AgGeLi3 in Cmcm, #63 by r2SCAN+rVV10 => magnetic moment 0.0 μB per atom
copper vanadium telluride (Cu3VTe4) in P-43m, #215 by HSE06 => magnetic moment 0.0 μB per atom
BeCaSe2 in I-42d, #122 by r²SCAN => magnetic moment 0.0 μB per atom
ordered Ta0.3Nb0.7 in C2/m, #12 by r²SCAN => magnetic moment 0.0 μB per atom
hP16-WB3 in P63/mmc by r²SCAN => magnetic moment 0.0 μB per atom
Hf2IrMo in Fm-3m, #225 by r²SCAN => magnetic moment 0.0 μB per atom
Nb2NiAs in P21/m by r²SCAN => magnetic moment 0.0 μB per atom
CdGaAsS in R3m by HSE06 => magnetic moment 0.0 μB per atom